When a nearest-neighbor H_i–N_i pair in monoclinic HfO2 (P21/c) (charge +1, spin 1/2, about C1 symmetry, nucleus: O with 3 Hf at 2.05 to 2.16 Å, 2.4 Å from the atom with the most spin) is calculated with DD-PBE0 on HSE06 geometries (remark: this charge is never the stable one), the ¹⁷O isotropic hyperfine coupling constant is -21.5 MHz, the b(¹⁷O) in A∥ = a + 2b is -16.6 MHz, the ¹⁷O C_Q is 0.60 MHz and the net spin within the atom's Voronoi cell is 0.095 electrons.

We ran r²SCAN on HSE06 geometries on a nearest-neighbor As_Si–As_Si pair in alpha-quartz SiO2 (P3221) (charge +1, spin 1/2, about C1 symmetry, nucleus: O with 1 Si at 1.64 Å and 1 As at 1.72 Å, 1.72 Å from the atom with the most spin) (remark: this charge is never the stable one; in a test radical the isotropic part was over 25% off the all-electron value) and found that its ¹⁷O isotropic hyperfine coupling constant is -83.3 MHz and its b(¹⁷O) in A∥ = a + 2b is -8.39 MHz.